{"formula": "LiAg", "sg": "P3m1", "case": "neutral Li vacancy (site 1 of 2), 36-atom cell, Ag-rich", "xc": "PBE", "formation energy [eV]": 0.52}
{"formula": "γ-HZr", "case": "neutral Zr vacancy, 32-site supercell", "xc": "PBEsol", "electronic density of states near the Fermi level (within about 0.4 eV) [states/eV per atom]": 0.555}
{"formula": "(11-20) CdPbSeTe surface", "sg": "R3m, no. 160", "case": "8.5 Å thick", "xc": "PET-MAD-S 1.6 (machine-learned potential)", "surface formation energy [J/m2]": 0.23}
{"formula": "Ge₈Si₇Sn", "sg": "Pm, no. 6", "case": "neutral Si-on-Ge antisite (site 7 of 8), 32-site supercell", "xc": "PBEsol", "average outward breathing displacement of the defect's nearest neighbours [Å]": -0.030, "maximum host-atom displacement [Å]": 0.035}